Simulation summary

Formula, System, Functional, Remark, Binding energy to the wall (positive if they attract) [eV], Size of its energy difference between the two domains [eV]
Zr in place of Ti at the head-to-tail 90° domain wall on (101) in tetragonal PbTiO3, "charge 0, defect at (0.5, 0.5, 0.5) of the non-polar parent's cell, one defect per 89 Å² of wall", r2SCAN+rVV10, not checked against measurements, 0.119, 0.000
Ce substituting for Zr at the 180° domain wall on (010) in ferroelectric orthorhombic (Pca2_1) ZrO2, "with the tetragonal pattern kept and the polar layers in register, charge 0, defect at (0, 0, 0) of the non-polar parent's cell, one defect per 54 Å² of wall", LDA on r2SCAN+rVV10 geometries, not checked against measurements, 0.323, 0.001
Ti_Ga at the 180° (10-10) domain wall in wurtzite GaN, "the zigzag inversion boundary IDB*, charge +1, one defect per 99 Å² of wall", r2SCAN+rVV10, "not checked against measurements; uncorrected for its images' field, which can attract the wall", 0.138, 0.000
a vacancy of O at the 180° domain wall on (010) in polar orthorhombic (Pca21) HfO2, "with the tetragonal pattern kept and the polar layers in register, charge 0, defect at (0.25, 0.25, 0.25) of the non-polar parent's cell, 4-fold O site, one defect per 53 Å² of wall", LDA on r2SCAN+rVV10 geometries, not checked against measurements, -0.002, 0.002
Lu_Al at the 180° (11-20) domain wall in wurtzite AlN, "the armchair inversion boundary, charge 0, one defect per 107 Å² of wall", r2SCAN+rVV10, not checked against measurements, 0.026, 0.000
tetragonal PbTiO3 with Fe replacing Ti at the 180° domain wall on (100), "with a and b clamped to SrTiO3, charge -1, defect at (0.5, 0.5, 0.5) of the non-polar parent's cell, one defect per 65 Å² of wall", PBEsol on r2SCAN+rVV10 geometries, "not checked against measurements; uncorrected for its images' field, which can attract the wall", 0.047, 0.001
Sc_Al–V_N complex at the 180° (21-30) domain wall in wurtzite AlN, "an IDB* with a kink every 2½ cells, whose step moves those kinks, charge +1, defect at (0.333, 0.667, 0) and (0.667, 0.333, 0) of the non-polar parent's cell, one defect per 82 Å² of wall", r2SCAN on r2SCAN+rVV10 geometries, "not checked against measurements; uncorrected for its images' field, which can attract the wall", 0.370, 0.000
co-substituted Sc_Ga–O_N pair at the 180° (10-10) DW in wurtzite-phase GaN, "the zigzag inversion boundary IDB*, charge +1, defect at (0.333, 0.667, 0) and (-0.333, 0.333, 0) of the non-polar parent's cell, one defect per 99 Å² of wall", PBEsol on r2SCAN+rVV10 geometries, "not checked against measurements; uncorrected for its images' field, which can attract the wall", 0.271, 0.000